With r²SCAN+rVV10, we obtain for the etch step (*O)3SiF + H2S(g) → (*O)2SiF(SH) + *OH (H2S breaking the Si-O back bond) on amorphous SiO2 with a surface OH density of 4.1 nm⁻² (at the Si atom initially bonded to one F (1.58 Å) and three O (1.60, 1.61, 1.63 Å), 1.63 Å bond cleaved, 1.45 nm² surface cell) (remark: one patch of a glass that a learned potential made; one site of one small amorphous model; the reference surface relaxed to a lower form; the surface is metastable, as it has a lower form; charges from the smooth valence density) a net Bader charge on the atoms originating from the gas at the transition state of 0.03 e and a combined Bader charge of the atoms originally in the gas phase, with the products still adsorbed of 0.04 e.
With r²SCAN+rVV10, we obtain for the etch step (*N)2(*NH)SiF + H2O(g) → (*N)(*NH)SiF(OH) + *NH (H2O breaking the Si-N back bond (to *N)) on β-Si3N4(0001) surface with 6.0 OH groups and 6.0 NH groups per nm² (1.50 nm² slab model) (remark: the saddle covers only a later part of the step; the saddle may be that of another motion; the surface is metastable, as it has a lower form; charges from the smooth valence density) a net Bader charge on the atoms originating from the gas at the transition state of -0.32 e.